Simulation summary

r2SCAN+D3(BJ)-ATM predicts that Cd-site Sn (SnCd) in tetragonal Ba2Cd (I4/mmm, #139) (1 in every 9 substituted) has a substitution energy E_sub of -1.10 eV.
HSE06 hybrid DFT predicts that Pb-site Ga (GaPb) in trigonal PbHgSSe (P3m1, #156) (1 in every 9 substituted) (remark: doubtful) has a substitution energy E_sub of 0.75 eV.
GAM gives Ge substituting for As in Ga4P3As (Cmc21) (1 in 4) (remark: doubtful: it includes the strain energy of another functional's geometry) a substitution energy E_sub of 1.53 eV.
MACE-MPA-0 (machine-learned potential) predicts that Ti substituting for Cu in CuBC4N4 (P-43m) (1 in 4) has a substitution energy E_sub of -2.95 eV.
r2SCAN meta-GGA predicts that O substituting for N in GaAlNSb (Cc) (1 in 8) has a substitution energy E_sub of -1.92 eV.
HSE06 hybrid DFT gives Ca-site Na (NaCa) in a sheet of CaTlBr3 (1 in every 6 substituted) a substitution energy E_sub of 3.95 eV.
PET-OMat-S (machine-learned potential) gives In-site Tl (TlIn) in cubic HInO2 (P2_13, #198) (1 in every 8 substituted) a substitution energy E_sub of 2.33 eV.
r2SCAN meta-GGA predicts that Pb substituting for Na (site 1 of 2) in KNa2LaCl6 (R3) (1 in 6) has a substitution energy E_sub of 3.52 eV.
r2SCAN meta-GGA gives Bi substituting for Sn in Ni3Sn (I4/mmm) (1 in 8) a substitution energy E_sub of 1.38 eV.
AM05 predicts that Cd-site Tl (TlCd) (site 3 of 5) in trigonal Cd5ZnS5Te (P3m1, #156) (1 in every 20 substituted) (remark: doubtful: it includes the strain energy of another functional's geometry) has a substitution energy E_sub of 1.44 eV.
r2SCAN+rVV10 predicts that Si-site Sb (SbSi) in hexagonal TiSiC2 (P6_3mc, #186) (1 in every 8 substituted) (remark: doubtful: it includes the strain energy of another functional's geometry) has a substitution energy E_sub of 2.95 eV.
BEEF-vdW gives Y substituting for Zr in Zr4PtGa (I422) (1 in 16) a substitution energy E_sub of 0.32 eV.